| Compound | Symmetry | Case | Theory | Volume [Å³/atom] |
|---|---|---|---|---|
| YZn2 | Imma | - | HSEsol | 20 |
| AuSnSb2 | Cmmm | at a pressure of 0.5 GPa | PBEsol | 25 |